Calculated properties

InGaZnO4 with an amorphous structure, O atom (bonded to 1 In, 1 Ga and 1 Zn; 3.01 Å from the defect) at interstitial H (charge -1; as H on metal; nearest metals Ga at 1.7 Å, Zn at 1.7 Å, Ga at 3.0 Å, In at 3.3 Å and Ga at 3.4 Å) | LAK on r²SCAN geometries (remark: such values missed their lab check; a learned potential made the glass; the structure isn't a minimum in HSE06; usually not the lowest form at this charge) | ¹⁷O NMR quadrupolar coupling parameter C_Q: 4.68 MHz